According to r²SCAN+rVV10, K<sub>4</sub>Pu<sub>3</sub>TiTe<sub>8</sub> in R-3m has an absolute difference between majority- and minority-spin VBM energies of 0.69 eV and a fully spin-polarised energy range at the bottom of the conduction band of 0.67 eV.
According to DFT (r2SCAN), Rb<sub>2</sub>MnFeH<sub>6</sub> in P-3m1 has an absolute difference between majority- and minority-spin VBM energies of 0.20 eV and a fully spin-polarised energy range at the bottom of the conduction band of 0.05 eV.
According to r²SCAN+rVV10, Rb3Sc3PaTe8 in R-3m has an absolute difference between majority- and minority-spin VBM energies of 0.70 eV and a fully spin-polarised energy range at the bottom of the conduction band of 0.06 eV.
According to r²SCAN+U, Ce2Br5 in P21/m has an absolute difference between majority- and minority-spin VBM energies of 3.18 eV and a fully spin-polarised energy range at the bottom of the conduction band of 0.35 eV.
According to r²SCAN+U, Mg<sub>10</sub>FeO<sub>11</sub> in P-1 has an absolute difference between majority- and minority-spin VBM energies of 0.90 eV and a fully spin-polarised energy range at the bottom of the conduction band of 0.10 eV.
According to r²SCAN+rVV10, C<sub>8</sub>H<sub>24</sub>F<sub>6</sub>N<sub>2</sub>Tc in R-3 has an absolute difference between majority- and minority-spin VBM energies of 2.74 eV and a fully spin-polarised energy range at the bottom of the conduction band of 1.34 eV.
According to r²SCAN+U+rVV10, Cs<sub>3</sub>CuBr<sub>5</sub> in I422 has an absolute difference between majority- and minority-spin VBM energies of 0.02 eV and a fully spin-polarised energy range at the bottom of the conduction band of 4.05 eV.
At the r²SCAN+U level, KCeMgBr<sub>6</sub> in P-31c shows an absolute difference between majority- and minority-spin VBM energies of 1.40 eV and a fully spin-polarised energy range at the bottom of the conduction band of 0.84 eV.
According to r²SCAN+rVV10, C16H20MnN8O6 in P-1 has an absolute difference between majority- and minority-spin VBM energies of 1.56 eV and a fully spin-polarised energy range at the bottom of the conduction band of 0.02 eV.
According to r²SCAN+U, NiV2(NH3)2O6 in Pnma has an absolute difference between majority- and minority-spin VBM energies of 0.66 eV and a fully spin-polarised energy range at the bottom of the conduction band of 0.06 eV.
According to DFT (r2SCAN), Gd(IO<sub>3</sub>)<sub>3</sub> in P2<sub>1</sub>/c has an absolute difference between majority- and minority-spin VBM energies of 0.03 eV and a fully spin-polarised energy range at the bottom of the conduction band of 0.02 eV.
According to r²SCAN+U, trigonal CaInMoF6 (calcium indium molybdenum fluoride) in P-31c, trigonal has an absolute difference between majority- and minority-spin VBM energies of 0.51 eV and a fully spin-polarised energy range at the bottom of the conduction band of 0.21 eV.
At the r²SCAN+rVV10 level, AgAlCr4Te8 in F-43m shows an absolute difference between majority- and minority-spin VBM energies of 0.00 eV and a fully spin-polarised energy range at the bottom of the conduction band of 0.21 eV.
At the r²SCAN+rVV10 level, GdInI<sub>6</sub> in C2 shows an absolute difference between majority- and minority-spin VBM energies of 0.05 eV and a fully spin-polarised energy range at the bottom of the conduction band of 0.07 eV.
According to DFT (r2SCAN), LuCm<sub>3</sub>V<sub>4</sub>O<sub>16</sub> in C222 has an absolute difference between majority- and minority-spin VBM energies of 0.17 eV and a fully spin-polarised energy range at the bottom of the conduction band of 0.05 eV.
At the r²SCAN+U level, Ni<sub>2</sub>Mn<sub>3</sub>Sb(PO<sub>4</sub>)<sub>6</sub> in P1 shows an absolute difference between majority- and minority-spin VBM energies of 0.36 eV and a fully spin-polarised energy range at the bottom of the conduction band of 0.03 eV.
According to r²SCAN+U, LiTi<sub>8</sub>O<sub>16</sub> in P1 has an absolute difference between majority- and minority-spin VBM energies of 2.54 eV and a fully spin-polarised energy range at the bottom of the conduction band of 0.02 eV.
According to r²SCAN+U, RbVF<sub>4</sub> in C2/c has an absolute difference between majority- and minority-spin VBM energies of 3.58 eV and a fully spin-polarised energy range at the bottom of the conduction band of 1.22 eV.
According to r²SCAN+U, Hf<sub>2</sub>MoO<sub>6</sub> in P-1 has an absolute difference between majority- and minority-spin VBM energies of 1.42 eV and a fully spin-polarised energy range at the bottom of the conduction band of 0.76 eV.
According to r²SCAN+rVV10, C4H12CuN2O4 in P21/c has an absolute difference between majority- and minority-spin VBM energies of 0.71 eV and a fully spin-polarised energy range at the bottom of the conduction band of 2.37 eV.
According to r²SCAN+U+rVV10, CoSiF<sub>6</sub>·6H<sub>2</sub>O in P-1 has an absolute difference between majority- and minority-spin VBM energies of 0.50 eV and a fully spin-polarised energy range at the bottom of the conduction band of 0.73 eV.
According to r²SCAN+rVV10, CsCuNpS<sub>3</sub> in Cmcm has an absolute difference between majority- and minority-spin VBM energies of 0.25 eV and a fully spin-polarised energy range at the bottom of the conduction band of 0.65 eV.
At the r²SCAN+U level, Sr<sub>2</sub>InMoO<sub>6</sub> in P2<sub>1</sub>/c shows an absolute difference between majority- and minority-spin VBM energies of 1.79 eV and a fully spin-polarised energy range at the bottom of the conduction band of 0.58 eV.
At the DFT (r2SCAN) level, Rb<sub>2</sub>Nb(IO<sub>3</sub>)<sub>6</sub> in R-3 shows an absolute difference between majority- and minority-spin VBM energies of 2.90 eV and a fully spin-polarised energy range at the bottom of the conduction band of 0.21 eV.
At the r²SCAN+U+rVV10 level, CsPbMnCl<sub>6</sub> in P1 shows an absolute difference between majority- and minority-spin VBM energies of 0.50 eV and a fully spin-polarised energy range at the bottom of the conduction band of 2.42 eV.
At the r²SCAN+U level, V6O7F5 in P1 shows an absolute difference between majority- and minority-spin VBM energies of 2.21 eV and a fully spin-polarised energy range at the bottom of the conduction band of 1.33 eV.
According to r²SCAN+rVV10, Cs3AcU2Te6 in C2/m has an absolute difference between majority- and minority-spin VBM energies of 1.52 eV and a fully spin-polarised energy range at the bottom of the conduction band of 0.25 eV.
At the r²SCAN+U level, Mg<sub>30</sub>NiMnO<sub>32</sub> in P4/mmm shows an absolute difference between majority- and minority-spin VBM energies of 1.37 eV and a fully spin-polarised energy range at the bottom of the conduction band of 0.68 eV.
According to r²SCAN+U, RbAgPuBr<sub>6</sub> in P-31c has an absolute difference between majority- and minority-spin VBM energies of 0.09 eV and a fully spin-polarised energy range at the bottom of the conduction band of 1.26 eV.
According to r²SCAN+U, RbPb<sub>2</sub>PuBr<sub>8</sub> in P2/m has an absolute difference between majority- and minority-spin VBM energies of 0.52 eV and a fully spin-polarised energy range at the bottom of the conduction band of 1.05 eV.
According to r²SCAN+U, FeTi<sub>3</sub>Sb<sub>2</sub>(PO<sub>4</sub>)<sub>6</sub> in R3 has an absolute difference between majority- and minority-spin VBM energies of 0.45 eV and a fully spin-polarised energy range at the bottom of the conduction band of 0.05 eV.
According to DFT (r2SCAN), Tl2HgNp3O12 in C2/m has an absolute difference between majority- and minority-spin VBM energies of 0.36 eV and a fully spin-polarised energy range at the bottom of the conduction band of 0.01 eV.